DFT results

r²SCAN on HSE06 geometries predicts that the Hf-Hf pair (Hf_Y–Hf_Y) in cubic Y₂O₃ [Ia3̄] (charge -1, spin 1/2, on the Y site with 6 O at a mean 2.28 Å and the Y site with 6 O at a mean 2.28 Å, about C1 symmetry, nucleus: Y with 6 O at 2.27 to 2.39 Å, with the most spin) (remark: hardly checked against measurements for such a metal; the orbital term is left out, and may be large; the isotropic part lacks core polarization) has an isotropic ⁸⁹Y hyperfine coupling a of -33.9 MHz and an axial ⁸⁹Y hyperfine coupling b (A∥ = a + 2b) of -4.09 MHz.
PBEsol on HSE06 geometries predicts that the Y-N pair (Y_Al–Nᵢ) in wurtzite AlN [P6₃mc] (charge 0, spin 1/2, about Cs symmetry, nucleus: Y with 6 N at 2.16 to 2.86 Å, part of the defect, 2.28 Å from the atom with the most spin) (remark: the isotropic part lacks core polarization) has an isotropic ⁸⁹Y hyperfine coupling a of 5.09 MHz and an axial ⁸⁹Y hyperfine coupling b (A∥ = a + 2b) of -6.93 MHz.
DD-PBE0 on HSE06 geometries gives the N-Y pair (N_O–Y_Zr) in HfZrO₄ [Pc] (polar orthorhombic phase, Hf and Zr in alternate (001) planes, charge +1, spin 1/2, on the O site with 2 Hf and 1 Zr at a mean 2.11 Å, about C1 symmetry, nucleus: Y with 7 O at 2.15 to 3.02 Å and 1 N at 2.62 Å, part of the defect, 2.62 Å from the atom with the most spin) (remark: the isotropic part lacks core polarization) an isotropic ⁸⁹Y hyperfine coupling a of -15.8 MHz and an axial ⁸⁹Y hyperfine coupling b (A∥ = a + 2b) of -2.90 MHz.
r²SCAN on HSE06 geometries predicts that Y on Al's site next to Y on Al's site in alpha-Al2O3 [R-3c] (charge -1, spin 1/2, about C1 symmetry, nucleus: Y with 7 O at 2.08 to 3.05 Å, part of the defect and with the most spin) (remark: hardly checked against measurements for such a metal; the orbital term is left out, and may be large; the isotropic part lacks core polarization) has an isotropic ⁸⁹Y hyperfine coupling a of -74.0 MHz and an axial ⁸⁹Y hyperfine coupling b (A∥ = a + 2b) of -7.15 MHz.
PBEsol on HSE06 geometries gives the Y-H pair (Y_Zr–Hᵢ) in monoclinic ZrO₂ [P2₁/c] (charge +1, spin 1/2, about C1 symmetry, nucleus: Y with 7 O at 2.16 to 2.47 Å, part of the defect, 2.47 Å from the atom with the most spin) (remark: a lower, rearranged state exists; the isotropic part lacks core polarization) an isotropic ⁸⁹Y hyperfine coupling a of 0.72 MHz and an axial ⁸⁹Y hyperfine coupling b (A∥ = a + 2b) of -1.85 MHz.
DD-PBE0 on HSE06 geometries gives Y on Ti's site in anatase TiO2 [I41/amd] (charge 0, spin 1/2, about C2v symmetry, nucleus: Y with 6 O at 2.12 to 2.33 Å, part of the defect, 2.33 Å from the atom with the most spin) (remark: a lower, rearranged state exists; the isotropic part lacks core polarization) an isotropic ⁸⁹Y hyperfine coupling a of 4.38 MHz and an axial ⁸⁹Y hyperfine coupling b (A∥ = a + 2b) of -0.50 MHz.
r²SCAN on HSE06 geometries gives Sr on La's site next to Y on La's site in hexagonal La2O3 [P-3m1] (charge 0, spin 1/2, about C1 symmetry, nucleus: Y with 6 O at 2.21 to 2.47 Å, part of the defect, 2.42 Å from the atom with the most spin) (remark: a lower, rearranged state exists; the isotropic part lacks core polarization) an isotropic ⁸⁹Y hyperfine coupling a of 9.04 MHz and an axial ⁸⁹Y hyperfine coupling b (A∥ = a + 2b) of 0.28 MHz.
r²SCAN on HSE06 geometries predicts that the Si-Y pair (Si_Ge–Y_Ge) in α-quartz GeO₂ [P3₁21] (charge 0, spin 1/2, about C1 symmetry, nucleus: Y with 6 O at 2.04 to 3.06 Å, part of the defect, 2.48 Å from the atom with the most spin) (remark: a lower, rearranged state exists; the isotropic part lacks core polarization) has an isotropic ⁸⁹Y hyperfine coupling a of 5.47 MHz and an axial ⁸⁹Y hyperfine coupling b (A∥ = a + 2b) of 0.11 MHz.